Simulation summary

Task: estimate the r2SCAN, averaged at 300 K result for SbBO4 [I-4].
Answer: average hole effective mass 5.36 m₀